Simulation summary

the gas-phase reaction In(CH2SiMe3)Cl2 → InCl2 + CH2SiMe3 was studied in a collision-limit estimate on ωB97M(2)//PBE0-D3(BJ) (remark: not checked against measurements), where its upper limit of log10 k∞ (k∞ in s⁻¹) at 200 °C equals -10.7, its upper limit of log10 k∞ (k∞ in s⁻¹) at 300 °C equals -5.3 and its upper limit of log10 k∞ (k∞ in s⁻¹) at 400 °C equals -1.5.
A Ru interstitial in ZrC (Fm-3m, #225) was studied in r²SCAN, where its net Bader charge of ruthenium equals 0.09 e, its local magnetic moment on Ru equals 0.0 Bohr magnetons, its relaxation volume equals 23.8 Å^3, its shortest ruthenium-carbon distance equals 1.96 Å and its shortest ruthenium-zirconium distance equals 2.17 Å.
A Ga vacancy defect in beta-Ga2O3 (C2/m, #12) (Ga site type: 4 × O at mean 1.84 Å, spin polarization 1 μB at q = -2 and 0 μB at q = -3, metastable minimum used for q = -3) was studied in r2SCAN + one-dimensional multiphonon theory with HSE06 coupling (remark: one charge is never the lowest (negative U); such values missed their lab check badly, and real capture can be far faster), where its direct nonradiative multiphonon electron capture cross section at T = 300 K, initial charge state -2 equals 3.3e-19 cm².
WCl5 adsorbed on a full inhibitor layer of (dimethylamino)trimethylsilane (bound by SiMe3(NMe2) + H* → SiC3H9* + C2H7N; 2.7 per nm²), less one molecule per cell, on a-Al2O3 (7.2 OH/nm²) (A = 1.11 nm², P = 10 Pa) was studied in transition-state theory on optB88-vdW//r2SCAN+rVV10 (remark: not checked against measurements; one patch of a glass that a learned potential made; the slab has a lower form; with estimated vibrations), where its base-10 logarithm of the equilibrium fractional coverage of the intact adsorbate at 400 °C, without reactions equals -2.7.
the transition state of the gas-phase ligand exchange TiBr4 + SiH3N(CH3)2 → Ti(N(CH3)2)Br3 + SiH3Br (singlet path) was studied in ωB97X-D3(BJ), where its length of the forming Si–Br bond equals 2.41 Å and its MBO of the forming Si–Br bond equals 0.71.
Within r2SCAN+rVV10, a C atom (in C8H12HfNO2; bonded to H and 2 O) of the adsorbed product of the step O-Hf(C5H5)(NMe2)2* + HCOOH → O-Hf(C5H5)(NMe2)(O2CH)* + HNMe2 (earlier: HfCp(NMe2)3 binds at O-H and loses NMe2 as HNMe2) on α-cristobalite SiO2(101) with 4.9 single silanols per nm² (coverage 0.61 per nm²) (remark: the product may have lower forms) is found to have a r(C-H) of 1.10 Å, a shortest C–O bond of 1.26 Å, a largest bond length d(C–O) of 1.27 Å and a height h above the top non-H atom of the adsorbate-free slab of 2.3 Å.
Within HSE06 + transition-state theory with a kT/h prefactor, a regular Si-O bond near the interface of nitrided SiO2 on 4H-SiC(11-20) (0.7 Å into the amorphous SiO2 from interface 1, total charge 0, reaction: Si-O + H2O → Si-OH + H-O) (remark: one path at one site in one model; may include a change elsewhere in the stack; not checked against measurements) is found to have a log10 of the forward rate constant (s⁻¹) from the ZPE-corrected barrier at 125 °C of -1.5, a log10 of the forward rate constant (s⁻¹) from the ZPE-corrected barrier at 400 °C of 4.6, a log10 of the ZPE-corrected reverse rate constant in s⁻¹ at 125 °C of 11.0 and a log10 of the ZPE-corrected reverse rate constant in s⁻¹ at 400 °C of 12.0.
Within PBE0-D3(BJ), the gas-phase reaction BiH2(iPr) → BiH2 + iPr is found to have a R(Bi-C_LG) in the reactant, LG = leaving group of 2.280 Å, a cumulative Wiberg-Mayer bond order of the leaving ligand to the remaining fragment of 0.92, a relaxed force constant of the bond that breaks of 162 N/m, a Bader charge of the leaving ligand in the reactant of -0.24 e and an unrelaxed electronic dissociation energy of 220 kJ/mol.
Within rev-vdW-DF2, Pt(111) with adsorbed CH2CO (remark: this method missed its lab check on binding energies) is found to have an adsorption free energy in the harmonic approximation at 200 °C and 10 Pa of -0.53 eV, an adsorption free energy in the harmonic approximation at 300 °C and 10 Pa of -0.26 eV and an adsorption free energy in the harmonic approximation at 400 °C and 10 Pa of 0.00 eV.
an adatom of Ti on free-standing monolayer 1T-PtS2 was studied in dielectric-dependent range-separated hybrid r2SCAN (remark: the same atoms are lower as another defect; such values missed their lab check), where its transition level ε(+2/0) measured from the VBM equals 0.59 eV, its transition level ε(+2/0) measured down from the CBM equals 2.57 eV and its vacuum-referenced (+2/0) charge transition level equals -6.68 eV.
A Ga atom (bonded to 4 O; 3.67 Å from the defect) at interstitial H (charge -1; as a hydroxyl; nearest metals Ga at 2.4 Å, Zn at 2.5 Å, In at 3.1 Å, Ga at 3.4 Å and Zn at 3.7 Å) in In-Ga-Zn oxide (amorphous, 1:3:2 metal atomic ratio) was studied in r²SCAN (remark: not checked against measurements; a learned potential made the glass; it may ionize in a larger cell; metals trap two of the electrons, and in HSE06 such forms are almost never as stable as charge +1; without the cell's charged background, about 0.2 eV higher per unit of positive charge; with the core hole its sign may differ), where its initial-state Ga 1s core-level shift (CLS) from the mean Ga binding energy in the defect-free film equals 0.20 eV and its Ga 1s BE shift (initial state only, same atom, defective minus pristine) equals 0.00 eV.
interstitial Ga inside the layer in free-standing monolayer GaTe was studied in r2SCAN+rVV10 (remark: the same atoms are lower as another defect; not checked against measurements), where its formation energy in the neutral charge state (μ_Ga from bulk Ga) equals 2.09 eV, its formation energy of the neutral defect under Ga-rich conditions equals 2.09 eV and its formation energy of the neutral defect under Te-rich conditions equals 2.81 eV.
Within RPBE//rev-vdW-DF2, Ru(cyclo[C(CH(CH2)(CH3))CHCHC(CH3)CHCH])(chd) adsorbed on Ru(10-15) (chd: 1,3-cyclohexadiene) (remark: the same calculation in rev-vdW-DF2 missed its lab check) is found to have a formation energy with Ru(s), CH4(g) and H2(g) as reference states of 17.10 eV.
Within ωB97M-V without VV10//ωB97X-D3(BJ), gaseous BH3(CO) (name: carbonyltrihydridoboron) is found to have a μ of 1.63 D.
The etch step (*Si)2(*SiH)SiF + HF(g) + H2O(g) → (*Si)2SiF2 + *SiH2 + H2O(g) (HF breaking the Si-Si dimer bond, with H2O as the proton's relay; biaxially strained by +2%) on (100) silicon with a 2×1 dimer reconstruction and every dimer atom singly H-terminated (simulation cell of 1.23 nm²) was studied in rev-vdW-DF2//r2SCAN+rVV10 (remark: r2SCAN+rVV10 missed its lab check on barriers; a higher saddle may lie on the way; the saddle covers only part of the step), where its energy barrier from the adsorbed reactants to the transition state equals 0.98 eV, its ETS (relative to separated reactants) equals 0.21 eV and its ΔE‡_rev (adsorbed products → TS) equals 1.90 eV.
W incorporated on the Sn sublattice in rutile SnO2 (P42/mnm, #136) (charge state +2) was studied in r²SCAN, where its 4-atom average of the O net atomic charge (Bader) at 1.9 Å from the defect center equals -1.19 e, its 2-atom average of the O net atomic charge (Bader) at 2.0 Å from the defect center equals -1.21 e, its 2-atom average of the Sn net atomic charge (Bader) at 3.2 Å from the defect center equals 2.57 e, its 4-atom average of the O net atomic charge (Bader) at 3.6 Å from the defect center equals -1.27 e and its 3-atom average of the Sn net atomic charge (Bader) at 3.7 Å from the defect center equals 2.58 e.